DFT results

[DFT (r2SCAN)] Bi2 In1 K1 O6 (#146): maximum thickness-extensional electromechanical coupling coefficient k_t² = 2.5 %, largest longitudinal piezoelectric strain constant d33* = 8.0 pC/N, e33,max = 0.89 C m⁻², largest longitudinal piezoelectric voltage constant (g33,max) = 39.4 mV m/N, hydrostatic piezoelectric coefficient dh = 4.7 pC/N, max. piezoelectric d_shear over all cuts = 15.3 pC/N
[DFT (r2SCAN)] KBi2ScO6 (R3): maximum thickness-extensional electromechanical coupling coefficient k_t² = 9.4 %, largest longitudinal piezoelectric strain constant d33* = 10.0 pC/N, e33,max = 1.49 C m⁻², largest longitudinal piezoelectric voltage constant (g33,max) = 57.3 mV m/N, hydrostatic piezoelectric coefficient dh = 12.4 pC/N, max. piezoelectric d_shear over all cuts = 17.0 pC/N
[DFT (r2SCAN)] Mg2TaN3 (Cmc21): maximum thickness-extensional electromechanical coupling coefficient k_t² = 15.4 %, maximum longitudinal piezoelectric coefficient d33 = 24.4 pC/N, maximum longitudinal piezoelectric modulus e_max = 1.56 C m⁻², largest longitudinal piezoelectric voltage constant (g33,max) = 174.2 mV m/N, hydrostatic piezoelectric coefficient dh = 6.0 pC/N, max. piezoelectric d_shear over all cuts = 27.8 pC/N
[DFT (r2SCAN)] wurtzite MgS: maximum thickness-extensional electromechanical coupling coefficient k_t² = 6.7 %, maximum longitudinal piezoelectric coefficient d33 = 12.4 pC/N, maximum longitudinal piezoelectric modulus e_max = 0.61 C m⁻², largest longitudinal piezoelectric voltage constant (g33,max) = 177.6 mV m/N, hydrostatic piezoelectric coefficient dh = 1.2 pC/N, max. piezoelectric d_shear over all cuts = 15.9 pC/N
[DFT (r2SCAN)] As1 Ca2 Mg1 N1 (#46): maximum thickness-extensional electromechanical coupling coefficient k_t² = 5.5 %, largest longitudinal piezoelectric strain constant d33* = 11.5 pC/N, e33,max = 1.34 C m⁻², largest longitudinal piezoelectric voltage constant (g33,max) = 44.4 mV m/N, hydrostatic piezoelectric coefficient dh = 8.1 pC/N, max. piezoelectric d_shear over all cuts = 10.2 pC/N
[DFT (r2SCAN)] Ca3GaN3 (Imm2): maximum thickness-extensional electromechanical coupling coefficient k_t² = 1.2 %, largest longitudinal piezoelectric strain constant d33* = 6.8 pC/N, e33,max = 0.42 C m⁻², largest longitudinal piezoelectric voltage constant (g33,max) = 57.5 mV m/N, hydrostatic piezoelectric coefficient dh = 1.1 pC/N, max. piezoelectric d_shear over all cuts = 14.2 pC/N
[DFT (r2SCAN)] wurtzite MgSe: maximum thickness-extensional electromechanical coupling coefficient k_t² = 4.0 %, maximum longitudinal piezoelectric coefficient d33 = 10.0 pC/N, maximum longitudinal piezoelectric modulus e_max = 0.44 C m⁻², largest longitudinal piezoelectric voltage constant (g33,max) = 145.7 mV m/N, hydrostatic piezoelectric coefficient dh = 0.7 pC/N, max. piezoelectric d_shear over all cuts = 13.3 pC/N
[DFT (r2SCAN)] Ac1 H1 Li1 Sb1 (#156): maximum thickness-extensional electromechanical coupling coefficient k_t² = 4.8 %, largest longitudinal piezoelectric strain constant d33* = 13.7 pC/N, e33,max = 0.96 C m⁻², maximum effective transverse piezoelectric coefficient e31,f = 0.65 C m⁻², largest longitudinal piezoelectric voltage constant (g33,max) = 61.2 mV m/N, maximum energy harvesting figure of merit e31,f²/ε = 2.7 GPa